L21 Co₂GeMn, point defect Ni_Ge, 1/8 substitution | r²SCAN+rVV10 (remark: doubtful: it includes the strain energy of another functional's geometry) | substitution energy E_sub 1.42 eV
CdPb₄S₅ (I4), point defect Ga_Cd, 1/4 substitution | r²SCAN (remark: doubtful: the k-mesh, or the interpolation on it, may be too coarse) | average bond length at the dopant site (5 nearest neighbors) 2.466 Å
Sr2Ca2SO3 (Imm2) | vdW-DF-C09 | reciprocal of the direction-averaged inverse hole effective mass 1.104 m_0
Hf₂N₆Ti₃Zr (P3m1), vanadium-on-hafnium substitution (site 2 of 2), 1/8 substitution | optPBE-vdW (remark: doubtful: the average over energy may be far from the value at the Fermi level itself, and can even change the other way) | density of states N(E) averaged over approximately EF ± 0.4 eV 0.360 states/eV per atom
Ga3AlAs3Sb (R3m), Se substituting for As (site 2 of 3), 1 in 12 | HSE (remark: doubtful: it includes the strain energy of another functional's geometry) | substitution energy E_sub 0.67 eV
Fe₁₁Si (C2/m) | HSE | density of states N(E) averaged over approximately EF ± 0.4 eV 0.385 states/eV per atom | spin polarization near the Fermi level -37.93 % | maximum spin magnetic moment on a single atom 3.059 Bohr magnetons
KO₂Pr (11-20) (R-3m), t_film = 3.6 Å | r²SCAN | maximum spin magnetic moment on a single atom 1.809 Bohr magnetons
S₂Sc₅ (100) (C2/c), t_film = 14.5 Å | HISS (remark: doubtful: it includes the strain energy of another functional's geometry) | specific surface energy 1.55 J/m²